Calculated properties

With optB88-vdW//rev-vdW-DF2, we obtain for CH₃CH₂I on Ru(0001) with 2.9 TMM nm⁻² preadsorbed (1.02 nm² cell, tmm: trimethylenemethane) (remark: the same calculation in rev-vdW-DF2 missed its lab check on clean surfaces; it binds differently on the clean surface) a shift in adsorption energy vs. the clean surface (positive if weaker) of 0.93 eV.